First-principles data

MgCd₂HgS₂Se₂ (space group Pm); r²SCAN; frequency of the highest optical mode at Γ in the computed cell: 332.0 cm^-1; excess enthalpy over a mechanical mixture of Pmm2 Cd₃HgS₂Se₂ and Pmm2 Mg₃HgS₂Se₂: 1.105 meV atom⁻¹
Pd2SiGe2 (space group Cm); HSE; atomic volume: 17.5 Å³ per atom
BaMgTe₂ (space group P4/mmm); PET-OMAD-S (machine-learned potential) (remark: doubtful: the cell and its end members may not have kept one structure); excess enthalpy over a mechanical mixture of Fm-3m BaTe and Fm-3m MgTe: 223.1 meV atom⁻¹
Au₂TeS₃ (space group Cc); GGA-PBEsol (remark: doubtful); effective mass of electrons: 0.53 m_0